First-principles data

The reaction Hf(NMe2)4 → C8H23HfN4* + H* (by C-H scission; Hf(NMe2)4 = tetrakis(dimethylamido)hafnium) at a full inhibitor layer of trichloro(propyl)silane (bound by Si(nPr)Cl3 → SiC3H7* + 3 Cl*; 1.3 per nm²) on bare W(110) (1.48 nm² cell, gas at 10 Pa) was studied in transition-state theory on r2SCAN+rVV10 (remark: not checked against measurements; assumes that the H is carried off; the inhibitors move aside, over an unknown barrier; with estimated vibrations), where its log10 of net reaction events per site per second at 150 °C, disregarding competing reactions equals 0.1, its log10 of net reaction events per site per second at 250 °C, disregarding competing reactions equals -1.0 and its log10 of net reaction events per site per second at 350 °C, disregarding competing reactions equals -1.9. The reaction N-H* + HfCp(OMe)3 → N-Hf(C5H5)(OMe)2* + MeOH (HfCp(OMe)3 = (cyclopentadienyl)trimethoxohafnium) at a full inhibitor layer of acetic acid (bound by AcOH + NH2* → C2H3O2* + NH3; 4.3 per nm²), less one molecule per cell, on amorphous Si₃N₄ with 4.3×10¹⁴ cm⁻² NH₂ and 4.3×10¹⁴ cm⁻² NH (1.16 nm² cell, gas at 10 Pa) was studied in transition-state theory on r2SCAN+rVV10 (remark: not checked against measurements; its edge-sharing tetrahedra may be unusually reactive; one patch of a glass that a learned potential made; the slab has a lower form; with estimated vibrations), where its log10 of net reaction events per site per second at 150 °C, disregarding competing reactions equals -4.8, its log10 of net reaction events per site per second at 250 °C, disregarding competing reactions equals -5.2 and its log10 of net reaction events per site per second at 350 °C, disregarding competing reactions equals -5.4. Within transition-state theory on rev-vdW-DF2//r2SCAN+rVV10, the reaction O-H* + Hf(MeCp)2Me2 → O-Hf(MeCp)2Me* + CH4 (Hf(MeCp)2Me2 = dimethylbis(methylcyclopentadienyl)hafnium) at a full inhibitor layer of acetic acid (bound by AcOH + OH* → C2H3O2* + H2O; 3.4 per nm²), less one molecule per cell, on a-SiO₂ slab with 4.1 surface OH per nm² (1.45 nm² cell, gas at 10 Pa) (remark: not checked against measurements; an unconfirmed saddle; one patch of a glass that a learned potential made; the separated products may be too high; the slab has a lower form; with estimated vibrations) is found to have a log10 of net reaction events per site per second at 150 °C, disregarding competing reactions of -3.9, a log10 of net reaction events per site per second at 250 °C, disregarding competing reactions of -3.8 and a log10 of net reaction events per site per second at 350 °C, disregarding competing reactions of -3.7. Within transition-state theory on rev-vdW-DF2//r2SCAN+rVV10, the reaction PhCOOH → C7H5O2* + H* (by O-H scission; PhCOOH = benzoic acid) on a-HfO₂ slab with 6.7 surface OH per nm² (1.19 nm² cell, gas at 10 Pa) (remark: this method missed its lab check on sticking probabilities; no saddle was found; one patch of a glass that a learned potential made; other bonds change too; the product can fall back, so it assumes a further step that takes 1 s) is found to have a log10 of net reaction events per site per second at 150 °C, disregarding competing reactions of -1.0, a log10 of net reaction events per site per second at 250 °C, disregarding competing reactions of -1.6, a log10 of net reaction events per site per second at 350 °C, disregarding competing reactions of -3.6 and a log10 of net reaction events per site per second at 450 °C, disregarding competing reactions of -5.1.